Calculated properties

Task: estimate the PBE0-D3(BJ)//ωB97X-D3(BJ) result for dissociative electron capture by gaseous VCl₃(SH) to give VCl₂(SH) + Cl⁻ (remark: not checked against measurements).
Answer: thermodynamic threshold (T = 0 K) -0.36 eV

Task: estimate the PBE0-D3(BJ)//ωB97X-D3(BJ) result for the gas-phase dissociative electron attachment e⁻ + GeCl3(dmae) → GeCl2(dmae)⁻ (rearranged) + Cl (dmae: 2-dimethylaminoethoxo) (remark: not checked against measurements).
Answer: thermodynamic threshold (T = 0 K) 0.57 eV